First-principles data

Compound & Symmetry & Theory & Result & lab value \\
\hline
dicobalt nitride & Pnnm, #58 & r²SCAN+rVV10 & largest local moment 1.06 Bohr magnetons; magnetisation μ$_{0M}$ 0.00 T; magnitude of the spin polarisation of the Fermi-level density of states 0.0 %; energy of the lowest non-ferromagnetic order relative to the ferromagnetic state -11 meV per magnetic atom & - \\
PbTa$_2$S$_3$ & P$\bar{6}$m2, #187 & r²SCAN+rVV10 & formation energy per atom -1.02 eV/atom & - \\
lithium carbonate & C2, #5 & r2SCAN & mass density 2.04 g/cm3; formation energy with respect to competing phases 50 meV atom⁻¹; cohesive energy of the solid 5.19 eV/atom & Li2CO3 (C2/c): density = 2.111 g/cm³ (given as specific gravity) \\
Cs$_2$V$_2$Br$_5$F & Amm2, #38 & r²SCAN+U & formation energy per atom -1.83 eV/atom & - \\
CsRh$_3$Pb$_3$ & R$\bar{3}$m, #166 & r2SCAN & volume per atom 30.2 A^3/atom & - \\
Tl$_2$BaSnS$_4$ & Cc, #9 & r²SCAN+rVV10 & bulk modulus K 29 GPa & - \\
AgCuF$_5$ & C2/c, #15 & r2SCAN & mass density 4.79 g/cm3; formation energy with respect to competing phases -7 meV atom⁻¹; cohesive energy of the solid 3.12 eV/atom & - \\
Ti$_3$NbH$_6$ & R$\bar{3}$m, #166 & PBE & largest local moment 0.08 Bohr magnetons; magnetisation μ$_{0M}$ 0.07 T; magnitude of the spin polarisation of the Fermi-level density of states 13 %; energy of the lowest non-ferromagnetic order relative to the ferromagnetic state 0.0 meV per magnetic atom & - \\
Pb2MnNbO6 & Cm & r²SCAN+rVV10 & magnetic moment 0.00 μ_B/atom & - \\
Mg(NO$_3$)$_2$·2H$_2$O & P2$_1$/c, #14 & r²SCAN+rVV10 & formation energy per atom -1.05 eV/atom & formation enthalpy = -336.8 kcal/mol for Mg(NO3)2(H2O)2 (298 K) \\
NaV$_4$O$_5$ & P1, #1 & r²SCAN+U & volume per atom 10.4 A^3/atom & - \\
Gd$_2$Pd$_4$PtHg & Pmmm, #47 & r2SCAN & bulk modulus K 127 GPa & - \\